Simulation summary

Q: What does PET-OMat-S (machine-learned potential) give for Ga4 N1 Sb3 [No. 215]?
A: The lowest zone-center optical phonon frequency (negative if imaginary) is 67.63 cm-1.